| formula | case | functional | remark | result |
|---|---|---|---|---|
| elementary step CH3CH2I* → C2H5* + I* on O-covered Ru(0001) with 9.8 preadsorbed O atoms per nm² | 1.02 nm² of surface per periodic cell | optB88-vdW//rev-vdW-DF2 | the same calculation in rev-vdW-DF2 missed its lab check on clean surfaces' barriers; the layer rearranges into a higher form than its reference, and a lower one may exist; a structure isn't fully relaxed | reverse barrier referenced to the products adsorbed separately 1.16 eV |
| Si3H8* → SiH3SiH2SiH2* + H* step on a CoSi(100) slab with Co/Si termination and 2.6 acac per nm² already adsorbed | 1.56 nm² cell, acac: acetylacetonate | r2SCAN+rVV10//rev-vdW-DF2 | the same calculation in rev-vdW-DF2 missed its lab check on clean surfaces' barriers; the slab's lower magnetic state isn't used | reverse barrier referenced to the products adsorbed separately 0.84 eV; ETS relative to the gas-phase reactant -1.15 eV |
| CH3CH2I* dissociation to C2H5* + I* on CO/Mo(110) with 10.7 CO species/nm² | 1.12 nm² of surface per periodic cell | RPBE//rev-vdW-DF2 | - | reverse barrier referenced to the products adsorbed separately 1.07 eV; ETS relative to the gas-phase reactant 2.73 eV; TS energy shift, covered minus clean surface, gas-referenced 2.97 eV |